Computed values

DD-PBE0 on HSE06 geometries run on beta-gallium(III) oxide, point defect K_Ga, charge +1, spin 3/2, on the Ga site with 4 O at a mean 1.84 Å, about C1 symmetry, nucleus: O with 2 Ga at 1.98 to 1.99 Å and 1 K at 2.22 Å, with the most spin (remark: a lower, rearranged state exists) finished: isotropic ¹⁷O hyperfine coupling a = -17.0 MHz, axial ¹⁷O hyperfine coupling b (A∥ = a + 2b) = -44.1 MHz, quadrupole coupling eQVzz/h of ¹⁷O = -13.6 MHz, net spin on the atom (in its Voronoi cell) = 0.860 electrons